compound	symmetry	system	experiment	functional	remark	electron affinity [eV]
GeCrTe3	R-3	sheet, 2 layers	-	LDA+U	-	4.91
MgIn2Se4	R-3m	freestanding sheet, thickness of 2 layers	-	PBE+D3(BJ)	-	4.71
Al3PAs2	P3m1	(11-20) surface, 8.0 Å film	-	PBE+D3(BJ)	-	4.25
In6SbAs2P3	P31m	(10-10) surface, 6.5 Å film	-	PBE	-	4.23
ordered InSe0.5S0.5	R3m	freestanding sheet, number of layers: 1	-	RPBE+D3	doubtful	4.16
ordered WSe1.5S0.5	Cm	freestanding sheet, thickness of 2 layers	-	vdW-DF	doubtful	3.69
NaCl-type CaS	-	(001) surface plane, film thickness 8.5 Å	-	PBE	-	2.10
ordered Hf0.5Zr0.5O2	I41/a	(110) surface plane, film thickness 7.1 Å	-	PBEsol	-	2.22
B4N3P	R-3m	sheet, 3 layers	-	r2SCAN+D3(BJ)	doubtful	2.82
beta-CuCl	-	(10-10) surface plane, film thickness 9.9 Å	-	vdW-DF	-	4.22
ordered In0.5Ga0.5S	P63mc	freestanding sheet, thickness of 2 layers	-	LDA	doubtful	5.26
alpha-quartz BeF2	P3121	(0001) surface plane, film thickness 8.7 Å	-	LDA	-	3.04
monoclinic As2Te3	-	freestanding sheet, thickness of 2 layers	-	PBE+D3(BJ)	-	4.16
ordered Hf0.5Zr0.5C	R-3m	(10-10) surface plane, film thickness 3.8 Å	-	PBEsol	-	3.25
HfO2	P42/nmc	(100) surface, 8.8 Å film	HfO2 (phase not stated): electron affinity = 2.7 eV	PBE	-	1.95
YSc2AlN4	R3m	(11-20) surface, 8.0 Å film	-	PBE	-	1.97
ScInN2	C2/m	(100) surface, 20.4 Å film	-	LDA	-	2.81
Si	C2/m	(001) surface plane, hydrogen-terminated film, 20.4 Å thick	-	revPBE	-	3.97
BeZn2S3	P3m1	(11-20) surface plane, film thickness 3.7 Å	-	r2SCAN	-	2.70
LuF3	P-3m1	(11-20) surface plane, film thickness 7.7 Å	-	HSE06@PBE	-	1.55
Si3N4	-	(0001) thin film, ~7 Å thick	-	PBEsol	-	3.92
HfSSe	P3m1	freestanding sheet, number of layers: 1	-	HSE06@PBE	-	4.61
chalcopyrite AgInSe2	-	(110) surface plane, film thickness 8.6 Å	-	PBEsol+D3(BJ)-ATM	-	4.51
GaSe	C2/m	freestanding sheet, number of layers: 1	GaSe (phase not stated): electron affinity = 3.35 eV	r2SCAN+D3(BJ)	-	3.46